Task: estimate the PBE+D3(BJ) result for hexagonal TiMoS2Te2 (P-6m2) (-1.5% biaxial strain in the (0001) plane).
Answer: density of states within about 0.2 eV of the Fermi level 0.660 states/eV per atom, spin polarisation near the Fermi level 25.77 %, largest spin moment on one atom 0.184 μB, energy relative to the unstrained cell 4.550 meV/atom and mean in-plane stress, positive in tension -2.292 GPa

Task: estimate the DFT (PBEsol) result for tetragonal Sn2Ge2SeS (P4mm) (remark: doubtful).
Answer: density of states within about 0.2 eV of the Fermi level 0.300 states/eV per atom

Q: What does DFT-LDA give for orthorhombic CuSn4 (Ccce) (-1% biaxial strain in the (001) plane) (remark: doubtful)?
A: The density of states within about 0.2 eV of the Fermi level is 0.395 states/eV per atom.

Task: estimate the DFT (PBE) result for orthorhombic SnSi3C2Ge2 (Pmm2) (+1.5% uniaxial strain along [010], other dimensions held).
Answer: density of states within about 0.2 eV of the Fermi level 0.337 states/eV per atom

Task: estimate the TPSS result for monoclinic Ca2HfRuO6 (C2/m) (on the lattice of Sr2HfRuO6).
Answer: density of states within about 0.2 eV of the Fermi level 0.317 states/eV per atom, spin polarisation near the Fermi level -99.99 % and largest spin moment on one atom 1.423 μB

Q: What does BLYP give for CSi3 (C2/m)?
A: The density of states within about 0.2 eV of the Fermi level is 0.072 states/eV per atom.

Q: What does PW91 give for AlB2-type TiB2 (at 8 GPa)?
A: The density of states within about 0.2 eV of the Fermi level is 0.123 states/eV per atom.

Task: estimate the DFT (PBEsol) result for tetragonal Ti2GaAl (P4/mmm) (+2.25% biaxial strain in the (001) plane, other dimensions held).
Answer: density of states within about 0.2 eV of the Fermi level 0.835 states/eV per atom, energy relative to the unstrained cell 12.74 meV/atom and mean in-plane stress, positive in tension 5.727 GPa

Task: estimate the DFT (PBE) result for rhombohedral TiNbRu4Al2 (R-3m) (+0.5% biaxial strain in the (0001) plane).
Answer: density of states within about 0.2 eV of the Fermi level 0.567 states/eV per atom, energy relative to the unstrained cell 0.853 meV/atom and mean in-plane stress, positive in tension 1.835 GPa

Task: estimate the DFT (PBEsol) result for monoclinic Co4VZrSi4 (C2/m) (on the lattice of Co4HfZrSi4).
Answer: density of states within about 0.2 eV of the Fermi level 0.666 states/eV per atom, spin polarisation near the Fermi level 14.08 % and largest spin moment on one atom 0.911 μB

Q: What does DFT-LDA give for rhombohedral W4CoCu (R-3m)?
A: The density of states within about 0.2 eV of the Fermi level is 1.293 states/eV per atom and the largest spin moment on one atom is 0.000 μB.

Task: estimate the DFT-LDA result for Cu2NiPbS4 (I-4) (+1.6% uniaxial strain along [001]).
Answer: density of states within about 0.2 eV of the Fermi level 0.694 states/eV per atom

Task: estimate the PBEsol+D3(BJ) result for LuGaSn (Imma).
Answer: density of states within about 0.2 eV of the Fermi level 0.522 states/eV per atom

Task: estimate the DFT (PBEsol) result for La2WS6 (R-3) (at 1.5 GPa) (remark: doubtful).
Answer: density of states within about 0.2 eV of the Fermi level 0.215 states/eV per atom

Q: What does r2SCAN meta-GGA give for cubic AgSn (Pm-3m) (on the lattice of AgPb)?
A: The density of states within about 0.2 eV of the Fermi level is 0.352 states/eV per atom and the mean Fermi velocity is 12.07 10⁵ m/s.

Q: What does DFT (PBE) give for rhombohedral CdSnSb2 (R3m)?
A: The density of states within about 0.2 eV of the Fermi level is 0.210 states/eV per atom and the mean Fermi velocity is 4.634 10⁵ m/s.

Task: estimate the r2SCAN meta-GGA result for CuNi (P-6m2) (at 2.5 GPa) (remark: doubtful).
Answer: density of states within about 0.2 eV of the Fermi level 0.783 states/eV per atom, spin polarisation near the Fermi level -50.86 % and largest spin moment on one atom 0.386 μB

Q: What does DFT (PBEsol) give for hexagonal Ta2CO (P-6m2) (at 15 GPa)?
A: The density of states within about 0.2 eV of the Fermi level is 0.043 states/eV per atom.

Task: estimate the DFT-LDA result for Fe4SeTe3 (P4mm) (-4.5% uniaxial strain along [100]).
Answer: density of states within about 0.2 eV of the Fermi level 0.642 states/eV per atom, spin polarisation near the Fermi level 23.09 % and largest spin moment on one atom 2.317 μB

Q: What does DFT-LDA give for monoclinic WGeSi (Cm) (+1% uniaxial strain along [010])?
A: The density of states within about 0.2 eV of the Fermi level is 0.148 states/eV per atom, the energy relative to the unstrained cell is 1.732 meV/atom and the uniaxial stress, positive in tension is 4.224 GPa.

Q: What does DFT (PBE) give for trigonal Co2Ag (P-3m1)?
A: The density of states within about 0.2 eV of the Fermi level is 0.685 states/eV per atom, the mean Fermi velocity is 4.122 10⁵ m/s, the spin polarisation near the Fermi level is -54.99 % and the largest spin moment on one atom is 1.721 μB.

Q: What does r2SCAN meta-GGA give for rhombohedral HfNb4C2N3 (R-3m)?
A: The density of states within about 0.2 eV of the Fermi level is 0.390 states/eV per atom.

Q: What does DFT (PBE) give for orthorhombic HfNiGe2 (Pmc21) (+1.5% biaxial strain in the (001) plane)?
A: The density of states within about 0.2 eV of the Fermi level is 0.560 states/eV per atom, the energy relative to the unstrained cell is 3.642 meV/atom and the mean in-plane stress, positive in tension is 2.237 GPa.

Q: What does DFT (PBE) give for tetragonal TaVC2 (P4/mmm)?
A: The density of states within about 0.2 eV of the Fermi level is 0.508 states/eV per atom, the mean Fermi velocity is 5.179 10⁵ m/s, the shear modulus (Hill average) is 211.6 GPa, the Young's modulus (Hill average) is 516.5 GPa, the elastic constant C11 is 588.2 GPa and the elastic constant C12 is 204.2 GPa.